{"compound": "hexagonal BN", "system": "V_B, at the measured lattice, charge -1, spin 1, about D3h symmetry, nucleus: B with 3 N at 1.40 to 1.47 Å, 1.4 Å from the atom with the most spin, mean of 6 alike", "method": "DD-PBE0 on HSE06 geometries", "a_iso(¹¹B) [MHz]": -0.35, "axial part b of the boron-11 hyperfine tensor (where A∥ = a + 2b) [MHz]": 2.80, "boron-11 quadrupole coupling constant (QCC) [MHz]": 3.54, "Voronoi spin population of the atom [electrons]": 0.004}